Computed values

| crystal | symmetry | theory | remark | enthalpy of mixing ΔH_mix from the Cm end members Cd3Hg2Se4Te and Cd3Zn2Se4Te [meV atom⁻¹] |
|---|---|---|---|---|
| monoclinic Cd3HgSe4TeZn | Cm | HSEsol | doubtful: it includes the strain energy of another functional's geometry | 4.876 |